First-principles data

## hexagonal La$_{2}$O$_{3}$ (P-3m1), Sr$_{\mathrm{La}}$–H$_{\mathrm{i}}$ complex, charge -1, spin 1/2, about Cs symmetry, nucleus: La with 7 O at 2.35 to 2.74 Å, 4.84 Å from the atom with the most spin, mean of 2 alike
DD-PBE0 on HSE06 geometries results
remark: this charge is never the stable one
spin density integrated over the atom's Voronoi cell: 0.003 electrons

## monoclinic HfO$_{2}$ (P2$_{1}$/c), W$_{\mathrm{Hf}}$–Zr$_{\mathrm{Hf}}$ complex, charge 0, spin 1, about C1 symmetry, nucleus: Hf with 7 O at 2.05 to 2.24 Å, 3.42 Å from the atom with the most spin
PBEsol on HSE06 geometries results
spin density integrated over the atom's Voronoi cell: 0.008 electrons

## beta-N$_{4}$Si$_{3}$, C$_{\mathrm{Si}}$–Ge$_{\mathrm{Si}}$ complex, charge -1, spin 1/2, about C1 symmetry, nucleus: Si with 4 N at 1.73 to 1.75 Å, 2.71 Å from the atom with the most spin
DD-PBE0 on HSE06 geometries results
spin density integrated over the atom's Voronoi cell: 0.016 electrons

## ordered Hf$_{0.5}$Zr$_{0.5}$O$_{2}$ (Pc), W$_{\mathrm{Hf}}$, polar orthorhombic phase, Hf and Zr in alternate (001) planes, charge 0, spin 1, about C1 symmetry, nucleus: W with 7 O at 2.03 to 2.26 Å, part of the defect and with the most spin
PBEsol on HSE06 geometries results
spin density integrated over the atom's Voronoi cell: 1.377 electrons

## alpha-quartz SiO2 (P3221), P on Si's site next to S on O's site, charge 0, spin 1/2, about C1 symmetry, nucleus: Si with 3 O at 1.61 to 1.62 Å and 1 S at 2.06 Å, 3.32 Å from the atom with the most spin
DD-PBE0 on HSE06 geometries results
remark: this charge is never the stable one
spin density integrated over the atom's Voronoi cell: 0.008 electrons

## α-Al2O3 (R-3c), F on O's site next to N on O's site, charge +1, spin 1/2, about C1 symmetry, nucleus: F with 3 Al at 1.89 to 2.16 Å, part of the defect, 2.66 Å from the atom with the most spin
r2SCAN on HSE06 geometries results
spin density integrated over the atom's Voronoi cell: -0.001 electrons

## C-type O$_{3}$Y$_{2}$, Si$_{\mathrm{Y}}$, charge +2, spin 1/2, on the Y site with 6 O at a mean 2.28 Å, about C1 symmetry, nucleus: Si with 4 O at 1.68 to 1.69 Å, part of the defect, 2.97 Å from the atom with the most spin
DD-PBE0 on HSE06 geometries results
spin density integrated over the atom's Voronoi cell: -0.003 electrons

## monoclinic ZrO2 (P21/c), Nb on Zr's site next to interstitial F, charge -1, spin 1/2, about C1 symmetry, nucleus: Nb with 7 O at 1.97 to 2.39 Å, part of the defect and with the most spin
r2SCAN on HSE06 geometries results
spin density integrated over the atom's Voronoi cell: 0.738 electrons